Simulation summary

Q: What does r2SCAN+rVV10 on rescaled PBEsol geometries give for the A step (close-packed, with a square microfacet) on the Ti-ended (111) surface of cubic TiN (Fm-3m) (unreconstructed, one layer high, from the vicinal (335) surface with terraces 9.5 Å wide, second lowest-energy edge termination in PBEsol at midway chemical potentials, whose least coordinated atom is Ti with 3 neighbours, with 0.33 more N atoms per period than the crystal and its terraces would have) (remark: this method missed its lab check; run without spin, though a magnetic state lies lower; the unreconstructed terrace may be unstable against steps)?
A: The step formation energy per period at chemical potentials midway between the elemental limits is -435 meV, the step line energy at the midpoint of the chemical potential range bounded by the pure elements is -145.2 meV/Å, the ledge energy per edge period in equilibrium with a pure titanium reservoir is 247 meV and the ledge energy per edge period in equilibrium with a pure nitrogen reservoir is -1117 meV.

Q: What does GGA-PBEsol give for the step along [010] on the (100) surface of Ni (Fm-3m) (unreconstructed, one layer high, from the vicinal (701) surface with terraces 12.1 Å wide) (remark: the same calculation in r2SCAN+rVV10 missed its lab check)?
A: The formation energy per step-edge period is 401 meV and the step energy per unit length is 115.8 meV/Å.

Task: estimate the r2SCAN+rVV10 on rescaled PBEsol geometries result for the close-packed steps (A and B in turn) on the (0001) surface of hexagonal Co (P63/mmc) (unreconstructed, one layer high, from the vicinal (0 1 -1 10) surface with terraces 10.6 Å wide, mean of two alternating steps) (remark: this method missed its lab check).
Answer: formation energy per step-edge period 482 meV and step energy per unit length 195.7 meV/Å

Task: estimate the LDA on rescaled PBEsol geometries result for the step along [001] on the (110) surface of Rh (Fm-3m) (unreconstructed, one layer high, from the vicinal (650) surface with terraces 14.7 Å wide) (remark: the same calculation in r2SCAN+rVV10 missed its lab check; not converged with the slab's thickness or the k-mesh).
Answer: formation energy per step-edge period 301 meV and step energy per unit length 80.2 meV/Å